Computed values

Task: estimate the HSE06 hybrid DFT result for the Pt_Mo defect in 2H-MoSe2 (space group P63/mmc, no. 194) (remark: spin-orbit coupling matters here, and is left out; less sure for a partly filled d or f shell; a charge may not be stable).
Answer: (-/2-) level relative to the valence band maximum 1.25 eV and (-/2-) level's depth below the conduction band minimum 0.16 eV

Task: estimate the r²SCAN+rVV10 result for the reaction O(surface) + H2S(g) → S(surface) + H2O(g) on initially bare α-Al2O3(1-102), after replacing 1.6 O per nm² by S (1.22 nm² cell) (remark: not checked against measurements).
Answer: integral reaction energy at this coverage, averaged from zero coverage 0.65 eV and average reaction energy from 0.8 per nm² to this coverage 0.67 eV

Task: estimate the r²SCAN-D4/SMD//B3LYP-D4 result for the solution-phase reaction H2O + Si(OH)3(CF3) → CHF3 + Si(OH)4 (solvent: water) (undissociated molecules at 1 mol/L in pure water, no explicit solvent) (remark: checked against only a few measurements).
Answer: ΔrG(25 °C) -136.5 kJ/mol

Q: What does ωB97M-V//r²SCAN+rVV10 give for the etch step CH3F(g) → CH3 (on 1 O) + F (on 2 Sr), with the surface's Ti-O parted (CH3F breaking its C-F bond) on clean SrO-terminated (001) surface of tetragonal SrTiO3 (1.21 nm² cell) (remark: not checked against measurements)?
A: The reaction barrier with respect to the adsorbed reactant is 2.18 eV, the TS energy relative to separated reactants is 1.74 eV and the reverse barrier is 3.42 eV.